Simulation summary

crystal	system	functional	remark	result
alpha-cristobalite SiO2 (101) surface carrying 4.9 × 10¹⁴ single silanols/cm²	band of the O-H stretch of weakly hydrogen-bonded OH bonded to Si (the lower in wavenumber of 2 such; 2 modes per cell) at the reacting site before the step O-H* + Mo(NMe2)4 → O-Mo(NMe2)3* + HNMe2, 1.6 nm² cell	rev-vdW-DF2	-	mean bond distance of the stretching bonds 0.981 Å
β-Si3N4(0001) with 6.0 NH2 and 6.0 NH per nm²	band of the Si-N stretch of NH2 bonded to Hf and Si (the lower in wavenumber of 2 such; one mode per cell) at the reacting site after the step N-H* + HfBr4 → N-HfBr3* + HBr, 1.5 nm² cell	GGA-PBEsol	the product may have lower forms	mean bond distance of the stretching bonds 1.794 Å
hydroxylated m-ZrO2(001) with 7.5 bridging OH/nm²	band of the O-H stretch of hydrogen-bonded OH bonded to two Zr (the higher in wavenumber of 2 such; one mode per cell) at the reacting site after the step O-H* + MoO2Cl2 → O-MoO2Cl* + HCl, 1.1 nm² cell	GGA-PBEsol	the product may have lower forms	mean bond distance of the stretching bonds 1.002 Å
amorphous InGaZnO4 with 6.9 OH/nm²	band of the Ga-O stretch of OH bonded to Ga (the lower in wavenumber of 2 such; one mode per cell) at the reacting site after the step O-ZrCl3* + H2O → O-ZrCl2(OH)* + HCl (earlier: ZrCl4 binds at O-H and loses Cl as HCl), 1.2 nm² cell	rev-vdW-DF2	one small patch, and a learned potential made the glass; other bonds also changed, which the equation doesn't show; the product may have lower forms	mean bond distance of the stretching bonds 1.830 Å
Si(110) slab with H atoms on the remaining surface sites	band of the Si-H stretch of SiH bonded to three Si (4 modes per cell) beside the reacting site before the step GeCl4(g) → GeCl3* + Cl* (at two bonded surface atoms (bare Si and bare Si)), 1.3 nm² cell	rev-vdW-DF2	-	mean bond distance of the stretching bonds 1.508 Å
hydroxylated (0001) surface of α-Al2O3 at a bridging OH coverage of 15.3 nm⁻²	band of the C-H stretch of CH2 bonded to two C (the higher in wavenumber of 2 such; one mode per cell) at the reacting site after the step Ru(chd)(CO)3 → Ru(chd)(CO)2* + CO (chd = 1,3-cyclohexadiene), 1.4 nm² cell	r²SCAN+rVV10	the product may have lower forms	mean bond distance of the stretching bonds 1.094 Å; Cartesian harmonic force constant k coupling the two atoms along their bond 29.4 eV/Å²
bare iridium (111) substrate	band of the Ir-O stretch of O bonded to Ir and Mo (mixed with the Mo-Cl stretch of Cl bonded to Ir and Mo; one mode per cell) at the reacting site after the step MoO2Cl2 → MoOCl2* + O*, 1.0 nm² cell	GGA-PBEsol	the product may have lower forms	mean bond distance of the stretching bonds 2.129 Å
bare rhodium (111) substrate	band of the antisymmetric C-H stretch of CH2 bonded to C and Rh (one mode per cell) at the reacting site after the step ZnEt2 → ZnEt* + Et*, 1.0 nm² cell	r²SCAN+rVV10	the product may have lower forms	mean bond distance of the stretching bonds 1.097 Å; Cartesian harmonic force constant k coupling the two atoms along their bond 29.0 eV/Å²
bare monoclinic HfO2(-111)	band of the Hf-O stretch of O bonded to Hf and Mo (mixed with the Mo-O stretch of O bonded to three Hf and Mo; Hf-O stretch of O bonded to two Hf and Mo; one mode per cell) at the reacting site after the step MoO2Cl2 → MoO2Cl* + Cl*, 1.3 nm² cell	rev-vdW-DF2	the product may have lower forms	mean bond distance of the stretching bonds 2.299 Å
4H-SiC(0001), with one OH on each top Si atom	band of the symmetric N-C stretch of CH3 bonded to N (3 modes per cell) at the reacting site after the step O-H* + Hf(NMe2)4 → O-Hf(NMe2)3* + HNMe2, 1.0 nm² cell	rev-vdW-DF2	an idealized termination; the product may have lower forms	mean bond distance of the stretching bonds 1.461 Å
bare molybdenum (110) substrate	band of the symmetric Mo-C stretch of CH bonded to two C and three Mo (mixed with the Mo-C stretch of C bonded to three C and Mo; one mode per cell) at the reacting site after the step Pt(MeCp)Me3 → Pt(MeCp)Me2* + Me*, 1.1 nm² cell	rev-vdW-DF2	other bonds also changed, which the equation doesn't show; the product may have lower forms	mean bond distance of the stretching bonds 2.403 Å
bare ruthenium (0001) substrate	band of the C-C stretch of CH bonded to two C, Pt and Ru (mixed with the bend of CH bonded to two C, Pt and Ru; C-C stretch of C bonded to three C and Pt; the higher in wavenumber of 2 such; one mode per cell) at the reacting site after the step Pt(MeCp)Me3 → C9H15Pt* + H* (Pt(MeCp)Me3 dissociates at a C-H bond of the ring's methyl), 1.0 nm² cell	GGA-PBEsol	the product may have lower forms	mean bond distance of the stretching bonds 1.479 Å